DFT results

formula, space group, system, method, result
WTaGeSi3, P4mm, -, PBEsol, energy of formation -0.38 eV per atom
Zr3S5Te, P3m1, under 6 GPa, rVV10, volume 21.7 Å³ per atom
CsGaH4, F-43m, -, r2SCAN+D4, lowest optical phonon at the zone centre (negative if imaginary) 77.25 cm⁻¹; mean electronic relative permittivity 2.527; long-wavelength refractive index (mean over directions) 1.590; birefringence (extraordinary less ordinary index) 0.000
PtTiGe, P-62m, -, HSE06, theoretical band gap 0.00 eV